The reaction Cu(acac)* → Cu vacancy + Cu(acac)(g) at a top Cu atom (originally bonded to 3 Br) on CuBr(110) (1.78 nm^2 surface supercell) was studied in RPBE//r2SCAN+rVV10 (remark: not checked against measurements; the whole slab distorted, so it may not be the real surface), where its energy change on desorption of the etch product equals 0.36 eV. Within ωB97M-V//r2SCAN+rVV10, the reaction TiH* + 3 F* → Ti vacancy + TiHF3(g) at a top Ti atom (originally bonded to 4 O and 2 F) on fluorinated anatase TiO2(101) (10.3 F nm⁻²) (1.16 nm^2 surface supercell) (remark: not checked against measurements; a state may be metastable) is found to have an energy change on desorption of the etch product of 3.59 eV. Within HSE06-D3(BJ)//r2SCAN+rVV10, the reaction Co(N2H4)2* + 2 Cl* → Co vacancy + CoCl2(N2H4)2(g) at a top Co atom (originally bonded to 5 Cl) on CoCl2(10-14) (1.49 nm^2 surface supercell) (remark: not checked against measurements; another spin state is close in energy) is found to have an energy change on desorption of the etch product of 3.18 eV. The reaction HfI3* + F* → Hf vacancy + HfFI3(g) at a top Hf atom (originally bonded to 6 F) on a-HfOF2 (1.39 nm^2 surface supercell) was studied in r2SCAN+rVV10 (remark: not checked against measurements; a state may be metastable; one site of one small amorphous model), where its energy change on desorption of the etch product equals 2.49 eV. The reaction Cu(dmae)* → Cu vacancy + Cu(dmae)(g) (dmae = 2-dimethylaminoethoxide) at a top Cu atom (originally bonded to 3 Cl) on CuCl(110) (1.60 nm^2 surface supercell) was studied in ωB97M-V//r2SCAN+rVV10 (remark: not checked against measurements; the whole slab distorted, so it may not be the real surface), where its energy change on desorption of the etch product equals 3.30 eV. Within RPBE//r2SCAN+rVV10, the reaction Zr(N2H4)2* + 4 F* → Zr vacancy + ZrF4(N2H4)2(g) at a top Zr atom (originally bonded to 6 F; already out on the surface, 6.4 Å from its lattice site) on fluorine-terminated m-ZrO2(-111) with a F surface density of 18.0 nm⁻² (rebuilt surface structure, A_cell = 1.33 nm²) (remark: not checked against measurements; includes a rearrangement of the surface; the surface has many rebuilt forms, and lower ones may exist; the surface is metastable, as it has a lower form) is found to have an energy change on desorption of the etch product of 0.30 eV. The reaction Sn(CF3COO)4* → Sn vacancy + Sn(CF3COO)4(g) at a top Sn atom (originally bonded to 6 F) on SnF4(001) (1.65 nm^2 surface supercell) was studied in ωB97M-V//r2SCAN+rVV10 (remark: not checked against measurements; a state may be metastable), where its energy change on desorption of the etch product equals 3.30 eV. The reaction Sn(dmae)3* + F* → Sn vacancy + SnF(dmae)3(g) (dmae = 2-dimethylaminoethoxide) at a top Sn atom (originally bonded to 5 O and 1 F) on fluorinated rutile SnO2(110) (9.3 F/nm²) (1.29 nm^2 surface supercell) was studied in HSE06-D3(BJ)//r2SCAN+rVV10 (remark: not checked against measurements; a state may be metastable; crowded by its periodic images; sensitive to the slab's thickness), where its energy change on desorption of the etch product equals 4.08 eV. Within rev-vdW-DF2//r2SCAN+rVV10, the reaction NiCl2(NH3)* + 2 H* (on O) → Ni vacancy holding 2 H + NiCl2(NH3)(g) at a top Ni atom (originally bonded to 5 O) on adsorbate-free NiO(100) (1.38 nm^2 surface supercell) (remark: not checked against measurements) is found to have an energy change on desorption of the etch product of 2.39 eV. Within RPBE//r2SCAN+rVV10, the reaction CuCl(TMEDA)* + H* (on O) → Cu vacancy holding 1 H + CuCl(TMEDA)(g) (TMEDA = tetramethylethylenediamine) at a top Cu atom (originally bonded to 1 O) on adsorbate-free Cu2O(111) (1.24 nm^2 surface supercell) (remark: not checked against measurements; another spin state is close in energy; its electronic state is in doubt) is found to have an energy change on desorption of the etch product of 1.06 eV. The reaction Ga(PEt3)* + 3 F* → Ga vacancy + GaF3(PEt3)(g) at a top Ga atom (originally bonded to 5 F) on GaF3(01-12) slab at its fivefold-coordinated site (2.01 nm^2 surface supercell) was studied in ωB97M-V//r2SCAN+rVV10 (remark: not checked against measurements; a state may be metastable), where its energy change on desorption of the etch product equals 5.18 eV. The reaction Cr(CH3)* + 2 F* → Cr vacancy + CrF2(CH3)(g) at a top Cr atom (originally bonded to 5 F) on CrF3(01-12) slab at its fivefold-coordinated site (1.27 nm^2 surface supercell) was studied in RPBE//r2SCAN+rVV10 (remark: not checked against measurements; includes a rearrangement of the surface; its electronic state is in doubt), where its energy change on desorption of the etch product equals 2.62 eV. The reaction Al(CH3CN)2* + 3 F* → Al vacancy + AlF3(CH3CN)2(g) at a top Al atom (originally bonded to 6 F) on α-AlF3(01-12) at its sixfold site (1.92 nm² cell) was studied in ωB97M-V//r2SCAN+rVV10 (remark: not checked against measurements; a state may be metastable), where its energy change on desorption of the etch product equals 5.01 eV. The reaction Pb(NH3)* + 2 F* → Pb vacancy + PbF2(NH3)(g) at a top Pb atom (originally bonded to 7 F) on β-PbF2(111) (1.35 nm² cell) was studied in rev-vdW-DF2//r2SCAN+rVV10 (remark: not checked against measurements; the vacancy's form may be peculiar to r2SCAN+rVV10), where its energy change on desorption of the etch product equals 2.99 eV. The reaction MgCl2(N2H4)2* + 2 H* (on O) → Mg vacancy holding 2 H + MgCl2(N2H4)2(g) at a top Mg atom (originally bonded to 5 O) on adsorbate-free MgO(100) (1.41 nm^2 surface supercell) was studied in rev-vdW-DF2//r2SCAN+rVV10 (remark: not checked against measurements; a state may be metastable), where its energy change on desorption of the etch product equals 2.59 eV. The reaction La(PF3)2* + 3 Cl* → La vacancy + LaCl3(PF3)2(g) at a top La atom (originally bonded to 8 Cl) on LaCl3(10-10) (1.96 nm^2 surface supercell) was studied in r2SCAN+rVV10 (remark: not checked against measurements; a state may be metastable), where its energy change on desorption of the etch product equals 3.98 eV. Within RPBE//r2SCAN+rVV10, the reaction Zr(CH3COO)3* + F* → Zr vacancy + ZrF(CH3COO)3(g) at a top Zr atom (originally bonded to 6 F) on β-ZrF4(100) (1.54 nm² cell) (remark: not checked against measurements) is found to have an energy change on desorption of the etch product of 0.52 eV.